We ran r2SCAN on an extra Mo atom in amorphous SiO2 of ordinary density, built by bond switching (charge +2, mean over cells' lowest sites) (remark: this method missed its lab check; the glass is a bond-switching model) and found that its distance between Mo and the closest atom is 2.20 Å.
When Mo on Ti's site at the prismatic ⟨a⟩ edge dislocation in Ti (P63/mmc) (Burgers vector 1/3⟨11-20⟩, line along [0001], glide plane (1-100), one defect per 9.2 Å of line) is calculated with PBEsol, the nearest-neighbor distance of Mo at the dislocation core is 2.50 Å, the net charge of Mo at the dislocation core from Löwdin population analysis is -0.25 e, the distance r from the core center, most stable site is 3.9 Å and the excess Voronoi volume of its most stable site in the clean dislocation core is -1.6 %.